First-principles data

crystal  case  theory  remark  quadrupole coupling C_Q of ¹⁷O [MHz]  field-gradient asymmetry η
a-InGaZnO4 cooled at a rate of 3 × 10¹² K/s  O atom (bonded to 1 In, 2 Ga and 1 Zn; 3.00 Å from the defect) at interstitial H (charge +1; as a hydroxyl; nearest metals Ga at 2.5 Å, Ga at 2.5 Å, In at 2.7 Å, In at 2.7 Å and In at 3.0 Å)  r²SCAN  such values missed their lab check; a learned potential made the glass  3.38  0.41